an N vacancy near the interface of SiO2 on Si3N4, 2.4 Å into the amorphous Si3N4 from interface 2, at a site bonded to 3 Si by HSE06 (remark: one site in one model; this method missed its lab check) -> isotropic hyperfine coupling constant A_iso of the 29Si nucleus with the most spin density, charge state 0 -776.0 MHz
nitrogen vacancy (V_N) in the vicinity of the Si3N4/Si(111) interface, 2.9 Å from interface 2 in a-Si3N4, coordinated by 3 Si by HSE06 (remark: one site in one model; this method missed its lab check) -> isotropic hyperfine coupling constant A_iso of the 29Si nucleus with the most spin density, charge state 0 -669.4 MHz
single oxygen vacancy near the interface between (100)-oriented orthorhombic Hf0.5Zr0.5O2 and the amorphous SiO2 beneath it, 2.1 Å from interface 2 in a-SiO2, coordinated by 2 Si by HSE06 (remark: one site in one model; this method missed its lab check) -> isotropic hyperfine coupling constant A_iso of the 29Si nucleus with the most spin density, charge state +1 -216.6 MHz
oxygen vacancy (V_O) in the vicinity of the SiO2/Si(110) interface, 3.5 Å from interface 1 in a-SiO2, coordinated by 2 Si by HSE06 (remark: one site in one model; this method missed its lab check) -> isotropic hyperfine coupling constant A_iso of the 29Si nucleus with the most spin density, charge state +1 -1163.4 MHz
a Si vacancy near the interface of pseudomorphic Si0.75Ge0.25 on Si(001), 7.6 Å into the Si0.75Ge0.25 from interface 1, at a site bonded to 1 Ge + 3 Si by HSE06 (remark: one site in one model; this method missed its lab check) -> isotropic hyperfine coupling constant A_iso of the 29Si nucleus with the most spin density, charge state -1 -382.9 MHz
oxygen vacancy near the interface of (1-100)-oriented GaN with SiO2, 1.4 Å from interface 2 in a-SiO2, coordinated by 2 Si by HSE06 (remark: one site in one model; this method missed its lab check) -> isotropic hyperfine coupling constant A_iso of the 29Si nucleus with the most spin density, charge state +1 -1178.5 MHz
N3≡Si• dangling bond near the Si3N4/GaN polar-face interfaces, a-Si3N4/GaN(000-1) N-face, interface 2, 1.0 Å into the a-Si3N4 by HSE06 (remark: one site in one model; this method missed its lab check) -> isotropic hyperfine coupling constant A_iso of the 29Si nucleus with the most spin density, charge state 0 -939.9 MHz
O vacancy with 2 H added, near the interface between amorphous SiO2 and the amorphous InGaZnO4 beneath it (model 2), a-SiO2 side of interface 1, d = 1.7 Å by HSE06 (remark: one site in one model; the passivant doesn't stay bonded at the defect; its depth differs with its charge; this method missed its lab check) -> isotropic hyperfine coupling constant A_iso of the 29Si nucleus with the most spin density, charge state +3 -316.7 MHz
a regular Si-Si bond with added H near the interface of Si4O5N2 on Si(001), 1.0 Å into the Si from interface 1 by HSE06 (remark: one site in one model; the defect moves or rebonds away from this site; this method missed its lab check) -> isotropic hyperfine coupling constant A_iso of the 29Si nucleus with the most spin density, charge state 0 -119.0 MHz
O vacancy near the interface of Hf0.5Zr0.5O2/SiO2 on the (001) surface of Si, 1.7 Å into the amorphous SiO2 from interface 3, the second interface of SiO2 with Hf0.5Zr0.5O2, at a site bonded to 2 Si by HSE06 (remark: one site in one model; this method missed its lab check) -> isotropic hyperfine coupling constant A_iso of the 29Si nucleus with the most spin density, charge state +1 -1147.2 MHz